Calculations on MgHgZnTe3 in P3m1 (-4.5% biaxial strain in the (0001) plane) with DFT (PBE) yield a theoretical lowest direct bandgap of 0.300 eV.

Calculations on tetragonal Al₂LaO₆Y in P4/mmm, no. 123 with DFT (r2SCAN) yield a theoretical lowest direct bandgap of 4.080 eV.